Compound	Case	Functional	Remark	Result
cleavage of adsorbed CH3CH(CH3)O into adsorbed CH3C(CH3)O and one H adatom on the Si-terminated (021) face of TiSi2 in the C49 structure (lattice constants ordered a < c < b)	-	harmonic transition-state theory on RPBE//rev-vdW-DF2	the surface itself rearranges	300 °C reverse rate constant per site at unit coverages, log10(k/s⁻¹) 6.1
dissociation step *Mo(C2H5)Cl3 → *MoCl3 + *C2H5 on the (110) facet of Mo	-	harmonic transition-state theory on RPBE//rev-vdW-DF2	only an estimate, as no saddle converged	300 °C reverse rate constant per site at unit coverages, log10(k/s⁻¹) 11.8
decomposition of surface-bound RuO3 to surface-bound RuO2 and O on Ru(0001) with 15.7 coadsorbed Si atoms per nm²	1.02 nm² cell	harmonic transition-state theory on RPBE//rev-vdW-DF2	the barrier may be far too high, as the path may not begin at the reactant's lowest pose; the layer is metastable; only an estimate, as no saddle converged	300 °C reverse rate constant per site at unit coverages, log10(k/s⁻¹) 1.5; log10 of the reactive sticking probability at 300 °C 0.0